Calculated properties

* rhombohedral KO₃Br (R3m), (112̄0) face, 6.0 Å film: DFT (PBE) specific surface energy 0.12 J/m^2
* tetragonal Sn₃GeO₈ (I4̄2m): MACE-MPA-0+D3(BJ) (machine-learned potential) volume per atom 11.0 A^3/atom